Zn$_2$Pd$_8$As(001) surface (space group Immm), thickness t = 19.7 Å | r2SCAN+SOC | density of states within about 0.2 eV of the Fermi level 0.398 states/eV per atom
CuAg$_4$(110) surface (space group Pmmm), thickness t = 4.5 Å | DFT-HSE06 (remark: doubtful) | density of states within about 0.2 eV of the Fermi level 0.312 states/eV per atom
Al$_4$Au$_3$La$_2$Ge (space group P$\bar{4}$m2), $\mathrm{La_{i}}^{0}$, supercell size: 30 atoms | optB88-vdW | density of states within about 0.4 eV of the Fermi level 0.364 states/eV per atom
MoTi$_4$(110) surface (space group I4/m), thickness t = 10.1 Å | SCAN+rVV10 (remark: doubtful: it includes the strain energy of another functional's geometry) | surface energy 2.0 J/m2